crystal, system, method, remark, result
O adatom on Rh(111) precovered with 9.9 CO per nm², 1.01 nm² surface supercell, optB88-vdW//rev-vdW-DF2, the same calculation in rev-vdW-DF2 missed its lab check on clean surfaces, formation energy (against H2O(g) and H2(g)) 0.69 eV; change in adsorption energy from the clean surface (positive if weaker) 0.53 eV
SiBrCH3 adsorbed on Si-terminated C54-TiSi2(111), -, RPBE//rev-vdW-DF2, the same calculation in rev-vdW-DF2 missed its lab check, "formation energy (against CH4(g), SiH4(g), HBr(g) and H2(g)) -0.37 eV"
PO adsorbed on Si-terminated NiSi2(111), -, rev-vdW-DF2, this method missed its lab check, "formation energy (against H2O(g), PH3(g) and H2(g)) -1.09 eV"
"interstitial O in loosely packed, low-density amorphous InGaZnO4 (4.75 g/cm³)", "at a site where it rests at charge 0 as a peroxide ion, with O bonded to Ga at 1.84 Å, and O bonded to Zn at 1.90 Å, In at 2.18 Å, Fermi level at the conduction band minimum, against ½O2", DD-PBE0, "a learned potential made the glass; not checked against measurements, and a related check on crystals missed; a single hole may be bound too weakly; one site in one model", formation energy (charge -1) -0.47 eV
CCHCC adsorbed on Cu(111), -, r²SCAN+rVV10//rev-vdW-DF2, the same calculation in rev-vdW-DF2 missed its lab check, formation energy (against CH4(g) and H2(g)) 8.31 eV
Me-amd adsorbed on Ru(0001), "Me-amd: N,N'-dimethylacetamidinate", optB88-vdW//rev-vdW-DF2, the same calculation in rev-vdW-DF2 missed its lab check, "formation energy (against CH4(g), NH3(g) and H2(g)) 2.47 eV"
adsorbed BCl2 on Co(0001), -, RPBE//rev-vdW-DF2, the same calculation in rev-vdW-DF2 missed its lab check, "formation energy (against HCl(g), BH3(g) and H2(g)) -1.62 eV"
CHCCH adsorbed on Co/Si-terminated CoSi2(110), -, optB88-vdW//rev-vdW-DF2, the same calculation in rev-vdW-DF2 missed its lab check, formation energy (against CH4(g) and H2(g)) 4.00 eV
adsorbed CCHCH2CHCCCH2CO on Ir(111), -, r²SCAN+rVV10//rev-vdW-DF2, the same calculation in rev-vdW-DF2 missed its lab check, "formation energy (against CH4(g), H2O(g) and H2(g)) 7.88 eV"
interstitial O in amorphous In-Ga-Zn oxide (In:Ga:Zn = 1:3:6), "at a site where it rests at charge 0 as a peroxide ion, with O bonded to Ga at 1.92 Å, Zn at 2.13 Å, Zn at 2.19 Å, and O bonded to Zn at 2.08 Å, Ga at 2.08 Å, Fermi level at the conduction band minimum, against ½O2", HSE06 (relaxed in HSE06), "a learned potential made the glass; not checked against measurements, and a related check on crystals missed; one site in one model", formation energy (charge 0) 1.00 eV
atomic B adsorbed on Mo(321), -, rev-vdW-DF2, this method missed its lab check, formation energy (against BH3(g) and H2(g)) -1.34 eV
N on O's site in amorphous In-Zn oxide (In:Zn = 1:3), "at an O site originally bonded to Zn at 1.98 Å, Zn at 2.03 Å, Zn at 2.04 Å, In at 2.06 Å, Fermi level at the conduction band minimum, against ½N2 and ½O2", HISS, "a learned potential made the glass; not checked against measurements, and a related check on crystals missed; a single hole may be bound too weakly; one site in one model", formation energy (charge 0) 5.02 eV